r2SCAN gives Ta self-diffusion along the Σ3 (112)[1-10] symmetric tilt grain boundary in bcc Ta (remark: this method missed its lab check) a tantalum vacancy migration barrier in the [11̄0] direction of 0.75 eV, a tantalum vacancy migration barrier in the [111̄] direction of 0.42 eV, an activation energy for Ta self-interstitial migration along [11̄0] of 1.30 eV and an activation energy for Ta self-interstitial migration along [111̄] of 0.00 eV.